{"formula": "HfSiO4", "sg": "I41/amd", "case": "Cu on Hf's site, charge 0, spin 3/2, about Cs symmetry, nucleus: Cu with 6 O at 1.98 to 2.18 Å, part of the defect and with the most spin", "xc": "DD-PBE0 on HSE06 geometries", "remark": "a lower, rearranged state exists; the ground state is unsure", "net spin on the atom (in its Voronoi cell) [electrons]": 1.096}
{"formula": "polar orthorhombic hafnium dioxide", "sg": "Pca2₁", "case": "W-for-Hf substitution (W_Hf), charge -1, spin 3/2, about C1 symmetry, nucleus: Hf with 7 O at 2.05 to 2.22 Å, 3.4 Å from the atom with the most spin", "xc": "DD-PBE0 on HSE06 geometries", "remark": "the electron may be partly the host's own", "net spin on the atom (in its Voronoi cell) [electrons]": 0.006}
{"formula": "zinc-blende GaAs", "sg": "F-43m", "case": "Se on As's site next to a vacancy of Ga, charge 0, spin 1, about Cs symmetry, nucleus: Ga with 4 As at 2.44 to 2.47 Å, 2.44 Å from the atom with the most spin, mean of 2 alike", "xc": "DD-PBE0 on HSE06 geometries", "remark": "the ground state is unsure", "net spin on the atom (in its Voronoi cell) [electrons]": 0.014}
{"formula": "gallium(III) nitride", "case": "Ca-In pair (Ca_Ga–In_Ga), charge +1, spin 1, about Cs symmetry, nucleus: Ga with 4 N at 1.93 to 1.95 Å, 4.67 Å from the atom with the most spin, mean of 2 alike", "xc": "PBEsol on HSE06 geometries", "net spin on the atom (in its Voronoi cell) [electrons]": 0.003}
{"formula": "zinc-blende SiGe", "sg": "F-43m", "case": "Y on Si's site, an ordered alloy, charge 0, spin 1/2, about Cs symmetry, nucleus: Ge with 3 Si at 2.37 to 2.39 Å and 1 Y at 2.82 Å, part of the defect and with the most spin", "xc": "DD-PBE0 on HSE06 geometries", "remark": "sensitive to the k-mesh", "net spin on the atom (in its Voronoi cell) [electrons]": 0.280}
{"formula": "gallium(III) phosphide", "case": "vacancy-H pair (V_Ga–Hᵢ), charge -1, spin 1/2, about Cs symmetry, nucleus: P with 4 Ga at 2.36 to 2.38 Å, 3.8 Å from the atom with the most spin", "xc": "HSE06", "net spin on the atom (in its Voronoi cell) [electrons]": 0.039, "net s spin on the atom (in its PAW sphere) [electrons]": 0.002, "net p spin on the atom (in its PAW sphere) [electrons]": 0.024}
{"formula": "beta-silicon nitride", "case": "Ir-for-Si substitution (Ir_Si), charge -1, spin 1, about Cs symmetry, nucleus: Ir with 5 N at 1.94 to 2.51 Å, part of the defect and with the most spin", "xc": "DD-PBE0 on HSE06 geometries", "remark": "the ground state is unsure", "net spin on the atom (in its Voronoi cell) [electrons]": 1.213}
{"formula": "germanium", "case": "B-S pair (B_Ge–S_Ge), at the measured lattice, charge 0, spin 1/2, about Cs symmetry, nucleus: Ge with 4 Ge at 2.44 to 2.45 Å, 3.94 Å from the atom with the most spin, mean of 2 alike", "xc": "DD-PBE0 on HSE06 geometries", "net spin on the atom (in its Voronoi cell) [electrons]": 0.027}
{"formula": "HZO", "sg": "Pc", "case": "Sc-H pair (Sc_Hf–Hᵢ), polar orthorhombic phase, Hf and Zr in alternate (001) planes, charge -1, spin 1/2, about C1 symmetry, nucleus: Zr with 7 O at 2.04 to 2.29 Å, 3.55 Å from the atom with the most spin", "xc": "r²SCAN on HSE06 geometries", "remark": "this charge is never the stable one", "net spin on the atom (in its Voronoi cell) [electrons]": 0.009}
{"formula": "4H-silicon carbide", "sg": "P6₃mc", "case": "complex formed by a B-for-Si substitution and a vanadium-for-Si substitution, 4H polytype, charge -1, spin 1/2, on the hexagonal site of Si and the quasi-cubic site of Si, about C1 symmetry, nucleus: C with 3 Si at 1.87 to 1.88 Å and 1 V at 2.02 Å, 2.02 Å from the atom with the most spin", "xc": "r²SCAN on HSE06 geometries", "net spin on the atom (in its Voronoi cell) [electrons]": -0.006}
{"formula": "cubic diamond (carbon)", "case": "Al-Mg pair (Al_C–Mg_C), charge 0, spin 1/2, about Cs symmetry, nucleus: C with 3 C at 1.50 to 1.53 Å and 1 Al at 1.93 Å, with the most spin, mean of 2 alike", "xc": "r²SCAN on HSE06 geometries", "net spin on the atom (in its Voronoi cell) [electrons]": 0.210}
{"formula": "IGZO", "sg": "P2/m", "case": "Li-W pair (Li_Zn–W_In), Ga and Zn ordered in rows, charge +1, spin 1/2, on the In site with 6 O at a mean 2.19 Å, about C1 symmetry, nucleus: W with 6 O at 1.85 to 2.08 Å, part of the defect and with the most spin", "xc": "r²SCAN on HSE06 geometries", "remark": "sensitive to the k-mesh", "net spin on the atom (in its Voronoi cell) [electrons]": 0.742}